| formula | space group | case | functional | remark | result |
|---|---|---|---|---|---|
| monoclinic hafnium oxide | - | complex formed by the H interstitial and Al substituting for Hf, spin magnetic moments of 1 and 0 μB in charge states -1 and -2, respectively, metastable in charge state -1 | HSE06 | one charge is never the lowest (negative U); it has rearranged away from the named sites | configuration coordinate displacement ΔQ for the -1/-2 transition 3.67 amu^½ Å; largest shift in atomic position between the relaxed -1 and -2 charge states 0.68 Å |
| β-silicon nitride | P63/m, no. 176 | Ge substituting for N, on N bonded to 3 Si at 1.73 Å on average, magnetization 0 μB per cell at charge +3 and 1 μB per cell at charge +2, not the lowest-energy form at charge +3 | HSE06 | one charge is never the lowest (negative U) | configuration coordinate displacement ΔQ for the +3/+2 transition 4.86 amu^½ Å; largest shift in atomic position between the relaxed +3 and +2 charge states 0.66 Å |
| 4H-silicon carbide | P63mc, no. 186 | Mo substituting for Si, at the k site of Si, total magnetic moment 2 μ_B for q = 0 and 3 μ_B for q = -1 | HISS | the spin is unsure | configuration coordinate displacement ΔQ for the 0/-1 transition 0.65 amu^½ Å; largest shift in atomic position between the relaxed 0 and -1 charge states 0.05 Å |
| diamond cubic silicon | Fd-3m, no. 227 | Nb interstitial, total spin moment of 1 μB in the 0 charge state and 0 μB in the -1 charge state | HISS | - | configuration coordinate displacement ΔQ for the 0/-1 transition 1.00 amu^½ Å; largest shift in atomic position between the relaxed 0 and -1 charge states 0.07 Å |
| alpha-quartz silica | P3221, no. 154 | Pd substituting for Si, spin magnetic moments of 2 and 1 μB in charge states 0 and -1, respectively, metastable in charge state 0 | HISS | a lower state was found | configuration coordinate displacement ΔQ for the 0/-1 transition 3.76 amu^½ Å; largest shift in atomic position between the relaxed 0 and -1 charge states 0.30 Å |